Calculated properties

We ran r2SCAN on orthorhombic SrMgSi2 [Pnma] and found that its mean Bader atomic volume of strontium is 19.8 Å³, its mean Bader atomic volume of magnesium is 7.4 Å³ and its mean Bader atomic volume of silicon is 31.8 Å³.
We ran r2SCAN on rhombohedral RbBiSe2 [R-3m] and found that its r2SCAN band gap before spin-orbit correction is 1.45 eV.
When hexagonal Sc3Ru3SiAs2 [P-62m] is calculated with r2SCAN, the reflectance at 450 nm is 46 %, the reflectance at 550 nm is 46 %, the reflectance at 633 nm is 51 % and the reflectance at 650 nm is 51 %.
When trigonal NaLiPaBr6 [P-31c] is calculated with r²SCAN+rVV10, the avg. Bader charge (Na) is 0.88 e, the avg. Bader charge (Li) is 0.91 e, the avg. Bader charge (Pa) is 2.34 e and the avg. Bader charge (Br) is -0.69 e.
We ran r2SCAN on HfTi5Al3 [P63/mcm] and found that its C11 is 221 GPa, its C12 is 97.0 GPa, its C13 is 42.2 GPa, its C33 is 216 GPa and its C44 is 74.0 GPa.
When Pm4N2S3 [C2/m] is calculated with r2SCAN, the effective mass of holes at 10° to the ab-plane normal is 0.40 m_0, the effective hole mass parallel to b is 1.3 m_0 and the hole effective mass at 10° from the a axis is 4.5 m_0.
When tetragonal Ce4O4I3Br [P4mm] is calculated with r²SCAN+rVV10, the distance between the nearest cerium and oxygen atoms is 2.36 angstrom, the distance between the nearest cerium and bromine atoms is 3.27 angstrom and the distance between the nearest cerium and iodine atoms is 3.44 angstrom.
We ran r2SCAN on orthorhombic Mg8RuPd2 [Immm] and found that its ruthenium 4d density of states at the Fermi energy per eV per ruthenium atom is 0.92 and its palladium 4d density of states at the Fermi energy per eV per palladium atom is 0.11.